Calculated properties

Task: estimate the r2SCAN+rVV10 result for a surface Cu atom (bonded to 8 Cu, and to N of the adsorbate; 0.2 Å above the adsorbate-free surface's top heavy atom; one of 2 alike) beside the adsorbed product of the step SiMe3(NMe2) → SiMe3* + NMe2* on bare Cu(100) (coverage 0.99 per nm²) (remark: the product may have lower forms).
Answer: min. Cu-Cu bond distance 2.54 Å, Cu-Cu bond length (max) 2.60 Å and length of the Cu-N bond to the adsorbed species 2.00 Å